DFT results

| crystal | case | functional | remark | result |
|---|---|---|---|---|
| Ga₂S₂Se quintuple layer of α-In₂Se₃ type (S-Ga-Se-Ga-S from the top) | relaxed from a polar seed structure with metal-anion tetrahedra below and octahedra above | r²SCAN+rVV10 | - | cell parameter a 3.642 Å |
| bilayer of α-In2Se3-type In2Te3 (fourfold side down) on α-In2Se3-type In2Te3 (fourfold side up) sliding from AcBbA BaAcB to AcBbA CbBaC stacking | sites labeled bottom to top, uppercase for anions and lowercase for cations | rev-vdW-DF2 | not checked against measurements; rough, as the fitted sliding curve is poor; sensitive to the choice of valence shells; a change to the β form may be easier than sliding | sliding barrier (out of AcBbA CbBaC stacking) 35.41 meV per unit cell; sliding barrier per area (out of AcBbA CbBaC stacking) 2.164 meV/Å²; sliding barrier (out of AcBbA BaAcB stacking) 19.53 meV per unit cell |
| N2 adsorbed on Si/Ti-terminated Ti5Si3(0001) | - | r²SCAN+rVV10//rev-vdW-DF2 | the same calculation in rev-vdW-DF2 missed its lab check on binding energies; run without spin, with rev-vdW-DF2's change with spin added; the program warned about an electronic state | free energy of adsorption with harmonic vibrational contributions at 200 °C and 10 Pa -1.39 eV; free energy of adsorption with harmonic vibrational contributions at 300 °C and 10 Pa -1.14 eV; free energy of adsorption with harmonic vibrational contributions at 400 °C and 10 Pa -0.89 eV |
| non-crystalline In-Zn oxide of metal composition In:Zn = 1:3 | O atom (bonded to 2 In and 2 Zn; 2.99 Å from the defect) at an O vacancy (charge +2; the missing O was bonded to 1 In and 3 Zn; nearest metals Zn at 2.2 Å, Zn at 2.4 Å, Zn at 2.4 Å, In at 2.6 Å and Zn at 3.1 Å) | HSE06 on r²SCAN geometries | such values missed their lab check; a learned potential made the glass | ¹⁷O QCC (C_Q) -2.98 MHz |